ordered Hf0.5Zr0.5O2 (Pc), -0.5% uniaxial deformation along [100] | PBE | E_strain 0.213 meV per atom | uniaxial tensile stress (negative in compression) -1.115 GPa